DFT results

| Formula | Case | Functional | Remark | Result |
|---|---|---|---|---|
| pristine Co(0001) | reaction RuCpEt(CO)2 → C9H9O2Ru* + H* (by C-H scission; RuCpEt(CO)2 = dicarbonyl(cyclopentadienyl)(ethyl)ruthenium), cell footprint 0.84 nm² | r²SCAN+rVV10 | - | Bader net atomic charge of the reacting Co at the saddle point 0.26 e; Bader net atomic charge of the reacting C at the saddle point -0.30 e; Bader net atomic charge of the reacting H at the saddle point -0.16 e |
| W(110) + (2×1)-O(3-fold hollow) at θ = 1/2 | tetrakis(dimethylamido)hafnium adsorbed on a full inhibitor layer of aniline (bound by aniline → C6H6N* + ½ H2; 3.5 per nm²), cell footprint 1.70 nm² | r²SCAN+rVV10 | not checked against measurements | ΔE_ads for the molecularly adsorbed state (negative = stable) -0.66 eV |
| pristine Cu(111) | reaction HfCl4 → HfCl3* + Cl* at a full inhibitor layer of CF3C2H4SH (bound by CF3C2H4SH → C3H4SF3* + ½ H2; 6.1 per nm²), less one molecule per cell,, supercell area 1.48 nm², p_gas = 10 Pa | transition-state theory on r²SCAN+rVV10 | not checked against measurements; the inhibitors move aside, over an unknown barrier; the reference layer relaxed to a lower form; the top may be a constrained point on the way into the layer; with estimated vibrations | log10 A (s⁻¹), reaction from the adsorbed state, 250 °C 12.7; log10 of the rate constant from the adsorbed state in s⁻¹ at 250 °C -0.8 |
| Si(100)-(2×1), with one OH and one H on each dimer, and every OH on the same side of the row | tricarbonyl(2,3-dimethylbutadiene)ruthenium adsorbed, 1.18 nm² cell | transition-state theory on HSE06-D3(BJ)//r²SCAN+rVV10 | not checked against measurements | E_a(molecular desorption, 250 °C) in the Arrhenius rate law 0.62 eV; log10[k_des,mol (s⁻¹)] at 150 °C 10.7; log10[k_des,mol (s⁻¹)] at 250 °C 12.1; log10[k_des,mol (s⁻¹)] at 350 °C 13.1 |
| clean TiN(100) surface | reaction MoO2Cl2 → MoO2Cl* + Cl* at a full inhibitor layer of 1-octanethiol (bound by OctSH → C8H17S* + ½ H2; 5.6 per nm²), supercell area 1.78 nm², p_gas = 10 Pa | transition-state theory on r²SCAN+rVV10 | not checked against measurements; from a constrained structure, not a true saddle; its electronic state is in doubt; the top is only an upper limit; the top may be a constrained point on the way into the layer; with estimated vibrations | log10 A (s⁻¹), reaction from the adsorbed state, 400 °C 12.2 |
| non-crystalline RuO₂ skin on Ru(0001) carrying 3.8 OH groups per nm² (native oxide of ruthenium, modelled) | H2 adsorbed on a full inhibitor layer of acetylacetone (enol) (bound by Hacac + OH* → C5H7O2* + H2O; 2.5 per nm²), cell footprint 1.57 nm² | r²SCAN+rVV10 | one patch of a glass that a learned potential made | shortest H–O distance between the molecule and the surface (H in the molecule, O in the surface) 2.63 Å; adsorbate net charge from Bader analysis 0.00 e |
| distorted bare cubic TaN(100) surface | reaction Si(nPr)(OMe)3 → C6H15O3Si* + H* (by C-H scission, on the surface's metal atoms; Si(nPr)(OMe)3 = trimethoxy(propyl)silane), supercell area 1.54 nm², p_gas = 10 Pa | transition-state theory on r²SCAN+rVV10 | this method missed its lab check on sticking probabilities; a structure isn't fully relaxed; its electronic state is in doubt; the ideal slab's distortion is peculiar to this cell | Arrhenius parameter E_a for the rate constant from the adsorbed state at 250 °C 1.07 eV; log10 A (s⁻¹), reaction from the adsorbed state, 250 °C 11.7; log10 of the rate constant from the adsorbed state in s⁻¹ at 250 °C 1.4; log10 of the back-reaction rate constant in s⁻¹ at 250 °C -1.6; log10 γ (γ = reaction probability per collision) at 250 °C 0.0 |
| OH-terminated wurtzite ZnO(0001) with a bridging hydroxyl density of 5.6 nm⁻² | tetrakis(dimethylamido)hafnium adsorbed on a full inhibitor layer of butanethiol (bound by BuSH + OH* → C4H9S* + H2O; 5.5 per nm²), supercell area 1.44 nm², p_gas = 10 Pa | transition-state theory on rev-vdW-DF2//r²SCAN+rVV10 | not checked against measurements; the polar slab has an unscreened field; with estimated vibrations | lg θ_eq for molecular adsorption at 250 °C, with no reactions considered -11.5 |
| a-HfO₂ (6.7 OH/nm²) | reaction C3H7O* + H2O → iPrOH + OH* at a full inhibitor layer of isopropanol (bound by iPrOH + OH* → C3H7O* + H2O; 5.0 per nm²), cell footprint 1.19 nm² | rev-vdW-DF2//r²SCAN+rVV10 | r2SCAN+rVV10 missed its lab check on layers' densities and losses; an unconfirmed saddle; one patch of a glass that a learned potential made; the top comes before the co-reactant splits | reaction barrier from the adsorbed state 0.85 eV; E_TS − E(separated reactants) 0.10 eV |
| a-SiO₂ (4.1 OH/nm²) | MoO2Cl2 adsorbed on a full inhibitor layer of phenylphosphonic acid (bound by PhPO3H2 + OH* → PC6H6O3* + H2O; 3.4 per nm²), supercell area 1.45 nm², p_gas = 10 Pa | transition-state theory on optB88-vdW//r²SCAN+rVV10 | not checked against measurements; one patch of a glass that a learned potential made; the slab has a lower form; with estimated vibrations | lg θ_eq for molecular adsorption at 400 °C, with no reactions considered -5.8 |
| Si₀.₅Ge₀.₅(100)(2×1) at 1 ML H coverage (one H on each dimer atom) | reaction Ge-H* + Si3H8 → Ge-SiH(SiH3)2* + H2, supercell area 1.22 nm², p_gas = 10 Pa | transition-state theory on r²SCAN+rVV10 | not checked against measurements; one random arrangement of the alloy | log10 of the pre-exponential of the product desorption step in s⁻¹ at 250 °C 12.2; lg(k_des/s⁻¹) for gaseous product desorption, T = 250 °C 12.5 |
| product state of O-H* + Mo(PhEt)2 → O-Mo(PhEt)(PhEt·H)* on a-TiO₂ at 4.1 OH nm⁻² | reaction Mo(PhEt)(PhEt·H)* + H2 → MoH(PhEt)(PhEt·H)* + H* (with that H on an atom that held the fragment), supercell area 1.46 nm², p_gas = 10 Pa | transition-state theory on r²SCAN+rVV10 | not checked against measurements; a by-product's leaving isn't counted; a lower path may exist; a product has no bond to the surface, and might desorb; one patch of a glass that a learned potential made; other bonds change too; the precursor's own reaction is doubtful; the product can fall back, so it assumes a further step that takes 1 s; with estimated vibrations | log10 of the site-normalised net rate (s⁻¹) at 150 °C, parallel reactions not considered -11.5; log10 of the site-normalised net rate (s⁻¹) at 250 °C, parallel reactions not considered -10.8; log10 of the site-normalised net rate (s⁻¹) at 350 °C, parallel reactions not considered -10.8; log10 of the site-normalised net rate (s⁻¹) at 450 °C, parallel reactions not considered -10.8 |
| (0001) surface of wurtzite CoO bearing 5.7 bridging OH groups per square nanometre, representing cobalt native oxide | reaction Si(nPr)(OMe)3 → Si(nPr)(OMe)2* + OMe* (Si(nPr)(OMe)3 = trimethoxy(propyl)silane), supercell area 1.40 nm², p_gas = 10 Pa | transition-state theory on HSE06-D3(BJ)//r²SCAN+rVV10 | r2SCAN+rVV10 missed its lab check on sticking probabilities; a higher saddle may lie on the way; a lower path may exist; includes a rearrangement of the surface; the product can fall back, so it assumes a further step that takes 1 s; with estimated vibrations | log10 of the site-normalised net rate (s⁻¹) at 150 °C, parallel reactions not considered 1.9; log10 of the site-normalised net rate (s⁻¹) at 250 °C, parallel reactions not considered 0.5; log10 of the site-normalised net rate (s⁻¹) at 350 °C, parallel reactions not considered -1.3; log10 of the site-normalised net rate (s⁻¹) at 450 °C, parallel reactions not considered -3.6 |
| amorphous WO3 with 4.1 OH per nm² (a model of tungsten's native oxide), carrying the product of O-H* + Ru(tmm)(CO)3 → O-Ru(CO)3(tmm·H)* | reaction Ru(CO)3(tmm·H)* + H2 → RuH(CO)3(tmm·H)* + H* (with that H on an atom that held the fragment), cell footprint 1.46 nm² | r²SCAN+rVV10 | one patch of a glass that a learned potential made | d_TS(H–O) of the bond formed in the reaction 1.98 Å; d_TS(Ru–H) of the bond formed in the reaction 2.38 Å; H-H distance at the transition state, for a bond that the reaction breaks 0.76 Å; lower limit on the imaginary-mode wavenumber at the TS 272 cm-1 |
| non-crystalline Si₃N₄ with 4.3 surface NH₂ and 4.3 surface NH per square nanometer | reaction N-H* + Hf(NMe2)4 → N-Hf(NMe2)3* + HNMe2 (Hf(NMe2)4 = tetrakis(dimethylamido)hafnium) at a full inhibitor layer of pinacolborane (bound by HBpin + H* → BC6H12O2* + H2; 1.7 per nm²), less one molecule per cell,, supercell area 1.16 nm², p_gas = 10 Pa | transition-state theory on r²SCAN+rVV10 | not checked against measurements; crowded by its periodic images; its edge-sharing tetrahedra may be unusually reactive; one patch of a glass that a learned potential made; the slab has a lower form; with estimated vibrations | log10 of the site-normalised net rate (s⁻¹) at 150 °C, parallel reactions not considered 4.0; log10 of the site-normalised net rate (s⁻¹) at 250 °C, parallel reactions not considered 2.3; log10 of the site-normalised net rate (s⁻¹) at 350 °C, parallel reactions not considered 0.7 |
| bare Ru(0001) | reaction CoCp2 → Co(C5H5)* + C5H5* (CoCp2 = bis(cyclopentadienyl)cobalt) at a full inhibitor layer of bis(dimethylamino)dimethylsilane (bound by SiMe2(NMe2)2 → SiC6H17N2* + ½ H2; 1.9 per nm²), 1.57 nm² cell, gas at 10 Pa | transition-state theory on rev-vdW-DF2//r²SCAN+rVV10 | not checked against measurements; from a constrained structure, not a true saddle; the inhibitors move aside, over an unknown barrier; with estimated vibrations | log10 of the rate constant from the adsorbed state in s⁻¹ at 250 °C 1.2 |